Computed values

At the DFT (r2SCAN) level, intermetallic HfCr<sub>4</sub>Al [F-43m, cubic] shows a L* value of 78, a CIELAB a* of -1, a color parameter b* of 1 and a C* value in CIELAB color space of 1.